Calculated properties

PBEsol ΔSCF on r2SCAN geometries gives a vacancy on the silicon sublattice in zircon (ZrSiO4) (charge -4, atom: Si with 4 O at 1.62 to 1.63 Å, 3.6 Å from the defect) (remark: such values missed their lab check; the frozen core may make Si's shifts 10 to 20% too large) a ΔEB(Si 2p) relative to the perfect crystal of -0.96 eV.
HSE06 on r2SCAN geometries gives a Ga atom (neighbours O at 1.83, 1.84, 1.85 and 1.87 Å; nearest metal Ga at 3.04 Å; 4.5 Å from the defect) at an O vacancy (charge +1; the missing O was bonded to 2 In and 1 Ga; nearest metals In at 1.6 Å, In at 2.3 Å, Ga at 2.8 Å, Zn at 3.3 Å and Ga at 3.4 Å) in amorphous In-Ga-Zn oxide (In:Ga:Zn = 1:3:2) (remark: not checked against measurements; a learned potential made the glass; this method's Ga and In couplings were 30 to 70% too small in two measured radicals; the isotropic part lacks core polarization; this form is never the stable one in HSE06) an isotropic average Tr(A)/3 of the ⁶⁹Ga hyperfine tensor of 48.0 MHz, a smallest-magnitude principal component of the ⁶⁹Ga HFC tensor of 45.7 MHz, an intermediate-magnitude principal value of the ⁶⁹Ga hyperfine tensor of 45.9 MHz and a principal ⁶⁹Ga HFCC (largest in magnitude) of 52.5 MHz.
transition-state theory on r2SCAN+rVV10 gives the etch step (*Ge)2(*SiH)SiF + HF(g) → (*Ge)2SiF2 + *SiH2 (HF breaking the Si-Si dimer bond; Ge in place of two of the site's Si neighbours) on Si(100)-(2×1) surface with every surface dimer terminated by one H per atom (1.18 nm² surface cell) (remark: this method missed its lab check on barriers) a log10(rate/s⁻¹) per free site, from the gas at 1 Torr and 25 °C of -14.7, a log10(rate/s⁻¹) per free site, from the gas at 1 Torr and 250 °C of -7.0, a log10(rate/s⁻¹) per free site, from the gas at 1 Torr and 600 °C of -2.8, a base-10 logarithm of the forward rate constant in s⁻¹ at 25 °C, with the adsorbed state as the initial state of -10.9, a base-10 logarithm of the forward rate constant in s⁻¹ at 250 °C, with the adsorbed state as the initial state of -0.9 and a base-10 logarithm of the forward rate constant in s⁻¹ at 600 °C, with the adsorbed state as the initial state of 4.4.
transition-state theory on r2SCAN+rVV10 predicts that tetrakis(dimethylamido)hafnium adsorbed on a full inhibitor layer of C6H6 (bound by C6H6 → C6H6*; 2.5 per nm²) on clean Ru(0001) (cell footprint 1.57 nm², gas pressure set to 10 Pa) (remark: not checked against measurements; with estimated vibrations) has a log10(θ) at adsorption-desorption equilibrium for the intact molecule, 250 °C, reactions ignored of -7.9.
ωB97M-V//ωB97X-D3(BJ) predicts that the gas-phase dissociation In(O2CH)⁻ → In⁻ + O2CH (remark: not checked against measurements; an atom's spin-orbit lowering may be too small) has an energy of dissociation at 0 K of 4.55 eV.
ωB97X-D3(BJ) gives gaseous GaH3(NH3)⁺ (doublet, in loosely held pieces, cation of: amminetrihydridogallium) a net Hirshfeld charge on the Ga atom of 0.40 e and an integrated spin density on the Ga atom (Hirshfeld partitioning) of 0.76.
r2SCAN+rVV10 gives a freestanding (100)-oriented HfO2 thin film 6 cation layers thick, cut from the ferroelectric orthorhombic Pca2_1 phase (Gd-doped in the second cation plane, 2 Hf replaced and 1 O removed per 1×2 cell of 51 Å², no adsorbates, polar axis c) (remark: this method missed its lab check; the doped film is only metastable with the dopants in the middle) a segregation energy relative to the film center (negative if favorable) of -0.221 eV per Gd.
r2SCAN-D4//ωB97X-D3(BJ) predicts that dissociative electron ionisation of an isolated BiI3 molecule giving neutral BiI2, I⁺ and 2 outgoing electrons (remark: not checked against measurements) has a thermodynamic energy threshold E_thr at 0 K of 12.31 eV.
ωB97M-V//ωB97X-D3(BJ) gives the gas-phase dissociative electron attachment e⁻ + SiCl2Br2 → SiClBr2⁻ + Cl (remark: not checked against measurements) a thermodynamic energy threshold E_thr at 0 K of 1.47 eV.
PBEsol gives the solute Al on the (111) surface of Cu (space group Fm-3m) (unreconstructed, with the A step (close-packed, with a square microfacet), on the vicinal (557) surface with terraces 12.4 Å wide, one Al per 7.6 Å of step, with Al attached to the step as an adatom) (remark: converged only to about 0.04 eV) a WF shift vs. the pristine surface of -0.03 eV.
r2SCAN + SOC gives cubic CLa3Tl (space group Pm-3m) (geometry optimized at the r²SCAN level) a product of bulk resistivity and electron mean free path, ρ₀λ, for constant mean free path of 36.4 ×10⁻¹⁶ Ω m².
r2SCAN+rVV10 predicts that single aluminum adatom on suspended monolayer TiS2 (1T polytype) without defects (adsorption geometry, 48-atom sheet under periodic boundary conditions) has an electron work function at the surface on the atom's side of 5.31 eV.
a mean-field microkinetic model on RPBE//rev-vdW-DF2 (worse than guessing on published processes) gives ABC-type thermal ALD of Rh on Rh(111) (A = Rh(EtCp)(cod), B = O2, C = CH3OH) (doses: 10 Pa for 2 s then 100 Pa for 10 s then 100 Pa for 10 s, with 5 s purges, cod: 1,5-cyclooctadiene) (remark: this model missed its lab check; the model has no sink for the precursor's carbon, so any that stays limits growth; no growth of Rh, with solid RhO2 favoured; that may be false, as this functional puts deposition too far uphill) a net Rh gain per ALD cycle at a substrate temperature of 100 °C of 0.00 atoms/nm², a net Rh gain per ALD cycle at a substrate temperature of 200 °C of 0.00 atoms/nm² and a net Rh gain per ALD cycle at a substrate temperature of 300 °C of 0.00 atoms/nm².
RPBE-D3//r2SCAN+rVV10 predicts that HfCl4 adsorbate on a hydroxylated monoclinic HfO2(001) surface with a bridging OH coverage of 7.6 per nm² (associative (non-dissociative) adsorption at 0.95 nm⁻²) (remark: not checked against measurements; partly dissociated, with a bond stretched by over 18%) has an adsorption energy (negative if bound) of -1.93 eV.
r2SCAN+rVV10 predicts that a surface O atom (bonded to N of the adsorbate; 0.6 Å below the adsorbate-free surface's top heavy atom) beside reacted NF3 (split into FNO (with O from the slab, with no bond to the surface) and 2 × F (on Si)) on dried a-SiO2 slab with a free OH coverage of 1.4 nm⁻² and strained Si exposed at the surface (adsorbed at a surface density of 0.69 × 10¹⁴ per cm²) (remark: one small patch, and a learned potential made the glass; the surface is metastable, as it has a lower form; other products may be lower) has an O–N(ads) bond length of 1.11 Å.
DD-PBE0 on HSE06 geometries gives Mn on In's site in bixbyite In2O3 (space group Ia-3) (charge +1, spin 3/2, on the In site with 6 O at a mean 2.18 Å, about S6 symmetry, nucleus: In with 6 O at 2.11 to 2.22 Å, 3.82 Å from the atom with the most spin, mean of 6 alike) an e²Qq/h of ¹¹⁵In of -137 MHz and a N↑ − N↓ in the atom's Voronoi cell of 0.001 electrons.
r2SCAN on r2SCAN+rVV10 geometries gives the reaction Si-CH3 + HCl → Si-Cl + CH4 of one molecule with one Si-CH3 bond in a-SiC:H (42 at.% H, Si40C44H60) (lowest value found among bonds of this type) (remark: barely checked against measurements; the glass is a bond-switching model; probably about 0.2 eV too low, to judge by coupled cluster on molecules) a ΔE‡ (relative to the separated gas molecule and glass) of 1.21 eV.
r²SCAN predicts that a substitutional gallium impurity at the aluminum site in sapphire (alumina) (charge state 0) has an Al Bader charge (one atom, 3.5 Å from the defect center) of 2.52 e and a ⟨q_Bader⟩ over 3 O atoms at 5.0 Å from the defect centre of -1.68 e.
ωB97X-D3(BJ) gives gaseous ClO3F⁺ (doublet, cation of: fluorotrioxochlorine) a max. Hirshfeld spin on any one O atom of 0.73 and an integrated spin density on the F atom (Hirshfeld partitioning) of -0.01.
r²SCAN predicts that a Zn atom (bonded to 2 O; to 3 O without the defect; 1.39 Å from the defect) at an O vacancy holding one H (charge -1; as H on metal; the missing O was bonded to 3 In and 1 Ga; nearest metals Zn at 1.4 Å, In at 1.8 Å, In at 2.3 Å, Ga at 3.0 Å and Ga at 3.5 Å) in a-InGaZnO4 (low density, 5.53 g/cc) (remark: such values missed their lab check; a learned potential made the glass; metals trap two of the electrons, and in HSE06 such forms are almost never as stable as charge +1; includes a lasting rearrangement of the glass) has a C_Q(⁶⁷Zn) of 30.3 MHz and an electric-field-gradient (EFG) asymmetry η of 0.50.
PBEsol + Landauer transport predicts that the asymmetric 27.8° grain boundary (2 -8 7)/(-10 4 1) (Σ13) in fluorite AuAl2 (remark: the same calculation in r2SCAN missed its lab check on pure metals' clean boundaries; may depend on the cell's size; may not be converged) has an area-normalized resistance of 0.973 fΩ m², a mean electron reflection probability for incidence from the (2 -8 7) grain of 41.0 %, a mean electron reflection probability for incidence from the (-10 4 1) grain of 42.7 % and a ballistic Landauer conductance per unit area of 0.4305 ×10¹⁵ S/m².
RPBE//r2SCAN+rVV10 predicts that the reaction GaI* + 2 F* → Ga vacancy + GaF2I(g) at a top Ga atom (originally bonded to 5 F) on five-coordinate site of GaF3(01-12) (2.01 nm² surface cell) (remark: not checked against measurements; a state may be metastable) has an energy cost of releasing the etch product from the surface into the gas phase of 1.71 eV.
rev-vdW-DF2 gives subsurface H_i beneath Ni/Si-terminated NiSi(111) (axes b < a < c, 1.3 H atoms/nm², most stable site 2.15 to 4.3 Å deep) a H vibrational frequency (lowest of three modes, frozen lattice) of 577 cm-1, a frequency ν of the second stiffest of the three localized H modes with the host held fixed of 802 cm-1 and a H vib. freq. (fixed host, max. of 3 modes) of 1074 cm-1.
scalar-relativistic Hartree-Fock gives an isolated neutral Mo–Hg atom pair (CM-frame energies, classical scattering off the repulsive wall of the lowest electronic state found) (remark: not checked against measurements) a momentum transfer cross-section σmt at a collision energy of 100 eV of 5.61 Å², a momentum transfer cross-section σmt at a collision energy of 300 eV of 3.53 Å², a momentum transfer cross-section σmt at a collision energy of 1000 eV of 2.05 Å² and a momentum transfer cross-section σmt at a collision energy of 3000 eV of 1.15 Å².
B2GP-PLYP-D3(BJ)//ωB97X-D3(BJ) gives the F⁻ + CrF2⁺ ion-pair channel of gas-phase CrF3 under electron impact (remark: not checked against measurements) a thermodynamic energy threshold E_thr at 0 K of 10.99 eV.
r2SCAN on r2SCAN+rVV10 geometries predicts that a C atom (in CH3Al; bonded to 3 H and Al) of reacted AlMe2Cl (split into CH3Al (on Co), CH3 (on Co) and Cl (on Co)) on bare Co(0001) (coverage 1.19 per nm²) (remark: other products may be lower) has a Q_Bader of C (ground state) of -0.78 e.
PBEsol gives the band of the rock of SiH3 bonded to C (mixed with the motion of the slab's own bonds; the higher in wavenumber of 2 such; one mode per cell) at the reacting site after the step SiH4(g) → SiH3* + H* (at two bonded surface atoms (bare Si and bare C)) on otherwise H-covered 4H-SiC(11-20) (1.1 nm² cell) (remark: the product may have lower forms) a harmonic vibrational frequency of 616 cm-1.
r2SCAN+rVV10 predicts that wurtzite-type GaN with magnesium substituted on 8.33% and silicon on 8.33% of the cation sites (0 GPa, one Ga40Mg4Si4N48 quasirandom supercell, spatially uniform +P to −P switching through P6_3/mmc) has a mean distance moved by the anions relative to the cations of 1.268 Å and a path-averaged Z* per anion of -2.98 e.
a collision-limit estimate on r2SCAN-D4//PBE0-D3(BJ) predicts that the gas-phase reaction GaH2(SMe) → GaH2 + SMe (remark: not checked against measurements) has a maximum possible log10 k∞ at 200 °C, k∞ in s⁻¹ of -19.5, a maximum possible log10 k∞ at 300 °C, k∞ in s⁻¹ of -13.0 and a maximum possible log10 k∞ at 400 °C, k∞ in s⁻¹ of -8.4.
PBEsol + defect scattering theory gives a substitutional carbon impurity at the cobalt site in cubic cobalt disilicide (CoSi2) (space group Fm-3m) (remark: not checked against measurements) a dilute-limit defect resistivity per at.% of 11.3 μΩ cm per at.%.
r2SCAN-D4//ωB97X-D3(BJ) gives gaseous SiFBrI2 (name: bromofluorodiiodosilane) (remark: not checked against measurements) a vertical electron affinity (VEA) of 0.39 eV, an electron affinity E(optimized neutral) − E(optimized anion) of 1.69 eV and an E(neutral) − E(anion) at the anion's equilibrium geometry of 2.77 eV.
DD-r2SCAN predicts that Au on C's site in C (space group Fd-3m) (in its lowest form at each charge) (remark: the spin is unsure) has a defect relaxation volume in charge state +1 at EF = E_VBM of 15.0 Å3, an Ω_rel for q = +1 with EF at the conduction-band minimum of 15.8 Å3, a strain derivative of the defect formation energy, dE_f/dε, for biaxial tension in the (001) plane, q = +1, EF at the VBM of -782 meV/%, a lowest slope of formation energy vs. tensile strain among defect orientations, uniaxial stress along [110], charge +1, Fermi level at the valence band maximum of -435 meV/% and a strain coefficient of the formation energy (tension positive) for uniaxial loading along [110] with free lateral relaxation, most positive over orientations, charge +1, Fermi level at EV of -339 meV/%.